Calculated properties

## AlMe3 adsorbed on fluorinated rutile GeO2(110), with 5.6 terminal F and 5.6 bridging F per nm², coverage 0.93 per nm², reacted: split into AlCH3 (on F and O) and C2H6 (unbound), 2 Al-C bonds opened and 1 C-C bond formed
r2SCAN+rVV10 results
remark: not checked against measurements; electrons probably enter the slab's conduction band, so it's sensitive to the cell and method; depends on the slab's thickness
reactive adsorption energy (against half a free Al2Me6 molecule): -1.59 eV